[r²SCAN] Ta5Cu (C2/m): smallest interatomic separation = 2.779 Å